Computed values

orthorhombic calcium thiosilicate (Fddd), (010) facet, 11.9 Å film | HSE | electron affinity (EA): 2.94 eV
VCoAs, slab model of the (110) surface, about 8 Å thick (on the ordered crystal's own axes), with Ir for the outermost Co | GGA-PBEsol | electron affinity (EA): 4.83 eV
Ba4GeBr4 (C2/m), (010) surface, 9.5 Å film | GAM | electron affinity (EA): 2.29 eV
monoclinic ordered InP$_{0.8}$Sb$_{0.2}$ (Cm), (010) facet, 6.4 Å film | r2SCAN+D3(BJ)-ATM | electron affinity (EA): 4.47 eV
β-TaNO, (100) facet, 4.9 Å film | r²SCAN | electron affinity (EA): 5.40 eV
monoclinic Cu$_{2}$HfS$_{3}$ (P2$_{1}$/m), (010) facet, 9.1 Å film | r²SCAN | electron affinity (EA): 4.70 eV
monoclinic In$_{2}$GaAlTe$_{4}$ (C2), (100) facet, 7.0 Å film | GGA-PBEsol | electron affinity (EA): 4.22 eV
LiNbO3-type magnesium titanate (R3c), (11$\bar{2}$0) facet, 10.1 Å film | LDA+U | electron affinity (EA): 3.87 eV